Simulation summary

When a slab model of the orthorhombic Pca21 ZrO2 (010) surface (free-standing, 4 cation layers) (polar axis c, with 2 × (O replaced by 2 F) on each face per 27 Å² cell) is calculated with HSE06 on r²SCAN+rVV10 geometries (remark: this method missed its lab check; it may have no barrier to the lower form; only metastable; the k-mesh can miss a band edge), the bulk-referenced ionization potential on the side with the higher vacuum level is 10.67 eV and the bulk-referenced IP of the surface with the lower vacuum energy is 8.76 eV.
When a free-standing (100) slab of tetragonal (P42/nmc) HfO2 with 8 cation layers (indexed on a 3.6 × 3.6 × 5.2 Å cell, with 5 H2O taken up on each face per 37 Å² cell) is calculated with r²SCAN+rVV10 (remark: not checked against measurements; it may have no barrier to the lower form; some molecules are loosely bound and turn easily; sensitive to the arrangement of H; only metastable; the k-mesh can miss a band edge), the two-surface average ionization energy (IE) is 6.09 eV, the mean electron affinity of the two faces is 1.16 eV and the calculated Eg (counting any surface states) is 4.93 eV.
We ran r²SCAN+rVV10 on a slab model of the orthorhombic Pca21 Hf0.5Zr0.5O2 (001) surface (free-standing, 4 cation layers) (polar axis c, Hf and Zr in alternate planes, with 1 × (OH⁻ added on the positive face and H⁺ added on the negative face) per 26 Å² cell) (remark: the same calculation in HSE06 missed its lab check; sensitive to the arrangement of H; the k-mesh can miss a band edge) and found that its ionisation energy from the bulk band edge (polarisation's positive face) is 6.96 eV and its ionization energy (IE) from the bulk VBM at the face with negative polarization charge is 6.90 eV.